Simulation summary

formula  space group  method  remark  B_0 [GPa]  experiment
MgZn₂HgSTe₃  No. 38  DFT (PBEsol)  -  47  -
SrAu₂SnSe₂S₂  No. 5  PET-MAD-S 1.6 (machine-learned potential)  doubtful: it relaxed to a cell whose proportions differ from the given one's by over 8%  23  -
Mg₅TiIr₆  No. 71  PET-OMAD-S (machine-learned potential)  -  164  -
MgAl₂Se₄  No. 121  DFT (r2SCAN)  -  42  -
TaNbNi₂  No. 74  DFT (r2SCAN)  -  216  -
Cd4ZnTe5  Cm  DFT (PBEsol)  -  43  -
MgLa₂Co₂  No. 127  PET-OMat-S (machine-learned potential)  -  49  -
CaF₂  No. 136  GAM  -  65  CaF2 (Fm-3m): bulk modulus 82.71 GPa (single crystal)
SrPo  Fm-3m  hybrid DFT (HSE06)  -  32  -
Zn₂Al₇  No. 162  DFT (PBEsol)  -  84  -
Ir₄MgZnAl₂  No. 139  MACE-MPA-0 (machine-learned potential)  -  216  -
K₂LiAgTiS₄  No. 1  MACE-MPA-0+D3(BJ) (machine-learned potential)  -  24  -
Mn₃Ni  No. 194  PET-OMat-S (machine-learned potential)  -  112  -
Mn₂Fe₅Co  No. 187  MEAM (force field)  -  170  -
CdHg₃SSe₃  No. 38  Stillinger-Weber (force field)  -  55  -
Ir₄Pt₂Al₃Co₃  No. 139  PET-OMat-S (machine-learned potential)  -  213  -
In₂AlPSbAs  No. 6  PET-OMAD-S (machine-learned potential)  -  56  -
NbVAu  No. 65  HSE12  -  194  -
Ti₆Fe₃CoZn₂  No. 107  PET-OMat-S (machine-learned potential)  -  140  -
Al₂PBi  No. 122  PET-MAD-S 1.6 (machine-learned potential)  -  60  -
Zr₃NiIrPdAl₃  No. 174  PET-OMat-S (machine-learned potential)  -  138  -
Ba₄Cd₄P₄BrCl₃  No. 160  PET-MAD-S 1.6+D3(BJ) (machine-learned potential)  -  29  -
Mn₂SnF₆  No. 162  PET-OMat-S (machine-learned potential)  -  61  -
Sr₄PSbCl₂  No. 10  PET-MAD-S 1.6 (machine-learned potential)  -  29  -